{"compound": "Sr3AlO4F", "space_group": "I4/mcm", "system": "at 300 K", "method": "r2SCAN", "percentage ratio of third-order to harmonic forces under classical thermal sampling": 15, "percentage of the inverse lifetime of heat-carrying phonons due to four-phonon collisions": 22, "wave-like tunneling share of κL in percent": 26}
{"compound": "Ti2Ni2InSb", "space_group": "I-42d", "system": "at 600 K", "method": "r2SCAN", "percentage ratio of third-order to harmonic forces under classical thermal sampling": 20, "percentage of the inverse lifetime of heat-carrying phonons due to four-phonon collisions": 7, "wave-like tunneling share of κL in percent": 5}
{"compound": "CaSc2O4", "space_group": "Cmcm", "system": "at 600 K", "method": "r2SCAN", "percentage ratio of third-order to harmonic forces under classical thermal sampling": 20, "percentage of the inverse lifetime of heat-carrying phonons due to four-phonon collisions": 13, "wave-like tunneling share of κL in percent": 16}
{"compound": "YAlO3", "space_group": "R-3c", "system": "at 300 K", "method": "r2SCAN", "percentage ratio of third-order to harmonic forces under classical thermal sampling": 12, "percentage of the inverse lifetime of heat-carrying phonons due to four-phonon collisions": 23, "wave-like tunneling share of κL in percent": 16}
{"compound": "LuBi2O4Br", "space_group": "P4/mmm", "system": "at 300 K", "method": "r2SCAN", "percentage ratio of third-order to harmonic forces under classical thermal sampling": 15, "percentage of the inverse lifetime of heat-carrying phonons due to four-phonon collisions": 10, "wave-like tunneling share of κL in percent": 4}
{"compound": "Ru3IrO8", "space_group": "Immm", "system": "at 600 K", "method": "r2SCAN", "percentage ratio of third-order to harmonic forces under classical thermal sampling": 17, "percentage of the inverse lifetime of heat-carrying phonons due to four-phonon collisions": 6, "wave-like tunneling share of κL in percent": 1}
{"compound": "CuIn3Sb2Te2", "space_group": "P-4m2", "system": "at 300 K", "method": "r2SCAN+rVV10", "percentage ratio of third-order to harmonic forces under classical thermal sampling": 20, "percentage of the inverse lifetime of heat-carrying phonons due to four-phonon collisions": 20, "wave-like tunneling share of κL in percent": 1}
{"compound": "Ba3Mn2ScO9", "space_group": "P63/mmc", "system": "at 300 K", "method": "r2SCAN+U", "percentage ratio of third-order to harmonic forces under classical thermal sampling": 17, "percentage of the inverse lifetime of heat-carrying phonons due to four-phonon collisions": 5, "wave-like tunneling share of κL in percent": 9}
{"compound": "Al3AsTe3", "space_group": "Cm", "system": "at 300 K", "method": "r2SCAN+rVV10", "percentage ratio of third-order to harmonic forces under classical thermal sampling": 17, "percentage of the inverse lifetime of heat-carrying phonons due to four-phonon collisions": 12, "wave-like tunneling share of κL in percent": 0.00}
{"compound": "KGe3As3", "space_group": "Pnma", "system": "at 600 K", "method": "r2SCAN+rVV10", "percentage ratio of third-order to harmonic forces under classical thermal sampling": 23, "percentage of the inverse lifetime of heat-carrying phonons due to four-phonon collisions": 18, "wave-like tunneling share of κL in percent": 12}
{"compound": "HgZnSe2", "space_group": "Pmn21", "system": "at 300 K", "method": "r2SCAN+rVV10", "percentage ratio of third-order to harmonic forces under classical thermal sampling": 24, "percentage of the inverse lifetime of heat-carrying phonons due to four-phonon collisions": 36, "wave-like tunneling share of κL in percent": 11}
{"compound": "Sr3FeN3", "space_group": "Cmcm", "system": "at 600 K", "method": "r2SCAN", "percentage ratio of third-order to harmonic forces under classical thermal sampling": 27, "percentage of the inverse lifetime of heat-carrying phonons due to four-phonon collisions": 10, "wave-like tunneling share of κL in percent": 15}